First-principles data

crystal	case	functional	remark	Hf 4f7/2 BE (vs. E_vac of the adsorbate-free surface, one-point calibration to experiment) [eV]
amorphous HfO2 with 6.7 OH groups/nm²	surface Hf atom (bonded to 6 O, and to N of the adsorbate; 3.3 Å below the adsorbate-free surface's top heavy atom) beside intact adsorbed 1,2,4-triazole, surface concentration Γ = 0.84 nm⁻²	HSE06 ΔSCF on r²SCAN+rVV10 geometries	its lab check passed, but had no case like this; one small patch, and a learned potential made the glass; its calibration, in a metal, may not carry over; less sure for a transition metal in a compound	20.80